Calculated properties

When substitutional Sb on the Ni site in NiSi (space group Pnma) is calculated with r²SCAN, the relaxation volume (192-site supercell) is 18.6 Å³, the distance from the defect atom to the nearest Si atom is 2.56 Å, the displacement of the Sb defect atom from the center of its site is 0.07 Å and the Bader charge of the Sb defect atom is 0.02 e. We ran r²SCAN on substitutional Al on the Si site in fluorite-type CoSi2 (remark: not checked against measurements) and found that its relaxation volume is 3.1 Å³, its slope of the formation energy with tensile biaxial strain in the (001) plane is -31 meV/% and its slope of the formation energy with tensile strain under uniaxial stress along [100] is -10 meV/%. We ran GGA-PBEsol on Ru on Au's site in Au (space group Fm-3m) (remark: this method missed its lab check) and found that its relaxation volume is -3.5 Å³, its slope of the formation energy with tensile biaxial strain in the (111) plane is 24 meV/% and its slope of the formation energy with tensile strain under uniaxial stress along [100] is 3 meV/%. When substitutional Pb on the Ga site in monoclinic Ga2O3 (ground-state structure at each charge state q) is calculated with DD-r2SCAN (remark: not checked against measurements), the relaxation volume (charge +1, Fermi level at the valence band top) is 10.3 Å³, the relaxation volume (charge +1, Fermi level at the conduction band bottom) is 17.5 Å³, the slope of the formation energy with tensile biaxial strain in the (001) plane (charge +1, Fermi level at the valence band top) is -177 meV/% and the slope of the formation energy with tensile strain under uniaxial stress along [100] (charge +1, Fermi level at the valence band top) is -31 meV/%.